r2SCAN+rVV10 run on m-phase HfO2 (P21/c) containing barium at 6.25% and niobium at 12.5% of all cations, fully relaxed, single Hf26Nb4Ba2O64 SQS finished: mean Born effective charge on Nb atoms = 6.07 e, mean Born effective charge on Hf atoms = 5.23 e, mean Born effective charge on Ba atoms = 2.91 e, mean Born effective charge on O atoms = -2.59 e